When Ag3MoI2Cl6 [C2/m] is calculated with r²SCAN+U+rVV10, the μ_Mo is 1.47 μB and the μ_I is -0.13 μB.

When Li2Sb [P-62c] is calculated with r²SCAN, the average net Bader charge per Li atom is 0.87 e and the average net Bader charge per Sb atom is -1.74 e.

We ran r²SCAN on ErPdAl [Pnma] and found that its compression modulus is 109 GPa.

We ran r²SCAN on Ti4Rb2H3F21 [P-1] and found that its 4p-projected electron count per Rb site in the occupied bands is 6.0, its DOS-weighted average of E − E_VBM over occupied Rb 4p states is -5.79 eV, its 3d-projected electron count per Ti site in the occupied bands is 1.7, its DOS-weighted average of E − E_VBM over occupied Ti 3d states is -2.56 eV, its 1s-projected electron count per H site in the occupied bands is 0.2 and its DOS-weighted average of E − E_VBM over occupied H 1s states is -4.59 eV.

When HfFeBr6 [C2/c] is calculated with r²SCAN+U+rVV10, the electron band mass is 6.40 m0.

We ran r²SCAN on Sn3Ca5Sr2N2 [Cmmm] and found that its enthalpy of formation is -0.89 eV atom⁻¹.

We ran r²SCAN+rVV10 shifted to the HSE06 gap on Y2Te3 [C2/m] and found that its calculated absorption onset energy minus bandgap is 1.03 eV, its direct absorption onset at α = 10 μm⁻¹ is 2.37 eV, its α_dir(589 nm) is 0.75 per μm and its theoretical maximum power conversion efficiency of a 0.5 μm thick solar cell from direct absorption is 9.7 %.

When the 119Sn Mössbauer spectrum of In5Sn2Bi4 [P2/m] is calculated with r²SCAN+rVV10, the isomer shift (IS) at the Sn site relative to CaSnO3 or SnO2 is 2.52 mm/s, the electric quadrupole splitting at the tin nucleus is 0.66 mm/s, the Vzz(Sn) is -7.94 ×10²¹ V/m² and the (Vxx − Vyy)/Vzz at the Sn site is 0.13.